First-principles data

With DFT-PBEsol, we obtain for CsK2TlCl4 (P2/m) (+1.6% biaxial strain in the (001) plane) an energy relative to the unstrained cell of 1.092 meV/atom and a mean in-plane stress, positive in tension of 0.326 GPa.

Calculations on Ba2SnO4 (Pbam) with DFT-r2SCAN yield a mean electron effective mass of 0.40 electron masses.

With DFT-HSE06, we obtain for AgY₂AsTe₂ (I-4m2, no. 119) a theoretical smallest direct gap of 1.980 eV and a hole mass (harmonic mean over directions) of 0.685 m_e.

Calculations on Sr2ThLi2S5 (C2/m) with HISS+SOC yield a lowest optical phonon at the zone centre (negative if imaginary) of 66.52 cm⁻¹.

With r2SCAN+D3(BJ), we obtain for SbSCl (C2/m) a mean distance from the S site to its 3 nearest neighbours of 2.589 Å.

With Tersoff (force field), we obtain for Si₇C₅ (P31m, no. 157) a volume of 11.5 Å³ per atom.

Calculations on BAl₃P₂As₂ (Pmm2, no. 25) with DFT-PBEsol yield a longitudinal speed of sound in a polycrystal of 6.899 km/s, a transverse speed of sound in a polycrystal of 3.890 km/s and an elastic Debye temperature of 481.3 K.

Calculations on W₄ZnGeC₂ (P-6m2, no. 187) with DFT-PBEsol yield a bulk modulus of 235 GPa.

With DFT-r2SCAN, we obtain for magnesium silicide (Fm-3m, no. 225) a theoretical band gap of 0.44 eV. In the lab, it shows a band gap of 0.78 eV (0 K).

With DFT-HSE06, we obtain for Cu3Au-type Ni₃Sn (-1.5% biaxial strain in the (001) plane) a lowest optical phonon at the zone centre (negative if imaginary) of 140.6 cm⁻¹.

Calculations on Sc₄Ti₄SiGe₃ (I4mm, no. 107) with r2SCAN+SOC yield a density of states within about 0.4 eV of the Fermi level of 0.779 states/eV per atom and an energy of mixing from ScTiSi and ScTiGe in the P4/nmm structure of -0.108 meV/atom.

Calculations on TiNbMoPt (F-43m) with DFT (LDA) yield a density of states within about 0.2 eV of the Fermi level of 0.992 states/eV per atom and a mean Fermi velocity of 3.226 10⁵ m/s.